formula, symmetry, case, theory, remark, dilute-limit defect resistivity per at.% [μΩ cm per at.%]
Al3Sc, Pm-3m, hydrogen interstitial, LAK + defect scattering theory, not checked against measurements; another form has nearly the same energy, 2.21